| formula | case | theory | remark | co-adsorption energy of both molecules before reaction, negative if bound [eV] | ΔE (separated reactants → adsorbed products, before desorption) [eV] |
|---|---|---|---|---|---|
| α-cristobalite SiO2(101) surface with 4.9 single silanol groups/nm² | reaction O-Si(SiCl3)Cl2* + H2O + NH3 → O-Si(SiCl3)Cl(OH)* + NH3·HCl (co-reactant's ligand exchange; following O-H* + Si2Cl6 → O-Si(SiCl3)Cl2* + HCl; the grafted Si is bonded to one O of the surface; SiCl3 = trichlorosilyl), cell area 1.63 nm² | rev-vdW-DF2//r2SCAN+rVV10 | not checked against measurements | -1.23 | -2.16 |